Formula & Space group & System & Functional & Remark & Effective mass of electrons [m_0] \\
\hline
Al6MoO12 & R-3 & +3.38% shear strain between [11-20] and [1-100] & DFT (r2SCAN) & doubtful: the result may have an error that comes from the set-up or the analysis & 4.99 \\
ordered Sc$_{0.5}$Al$_{0.25}$Ga$_{0.25}$N & P3m1, trigonal & - & DFT (PBEsol) & - & 0.29 \\
Ca$_{2}$HfSnO$_{6}$ (calcium hafnium tin oxide) & Amm2, orthorhombic & - & WC & - & 0.37 \\
ordered Ge$_{0.2}$Si$_{0.8}$ & R3m, rhombohedral & ε$_{biax}$ = -0.75% in the (0001) plane & DFT (PBE) & - & 0.26 \\